formula; system; theory; remark; log10 of the net rate per site in s⁻¹, ignoring competing reactions (250 °C); log10 of the net rate per site in s⁻¹, ignoring competing reactions (400 °C); log10 of the net rate per site in s⁻¹, ignoring competing reactions (550 °C)
methylated a-SiO₂ (SiOCH model) with 2.8 Si-CH₃ and 1.4 OH per nm²; "reaction O-[C3H9Si]* + MoO2Cl2 → O-MoOCl2(O[C3H9Si])* at a full inhibitor layer of (dimethylamino)trimethylsilane (bound by SiMe3(NMe2) + H* → SiC3H9* + C2H7N; 0.7 per nm²), lateral cell area 1.45 nm², under 10 Pa of gas"; transition-state theory on optB88-vdW//r2SCAN+rVV10; "not checked against measurements; one patch of a glass that a learned potential made; the product can fall back, so it assumes a further step that takes 1 s; the slab may have a lower form; with estimated vibrations"; -11.2; -10.2; -11.0